HfFe5B2 (Immm, #71); DFT (r2SCAN); elastic shear modulus: 117 GPa; Young's modulus E: 296 GPa; lateral contraction ratio ν: 0.26; ρ: 9.01 g/cc; bulk modulus (K): 207 GPa; universal anisotropic index: 1.1
Ruddlesden-Popper Sr3Fe2O6 (I4/mmm); r²SCAN+U shifted to the HSE06 gap; absorption threshold for vertical transitions at α = 1 μm⁻¹: 3.91 eV; calculated absorption onset energy minus bandgap: 0.63 eV; absorption threshold for vertical transitions at α = 10 μm⁻¹: 4.08 eV; 589 nm absorption coefficient due to k-conserving transitions: 0.00 per μm; η_max of an ideal 0.5 μm thick solar cell (direct transitions only): 0.2 %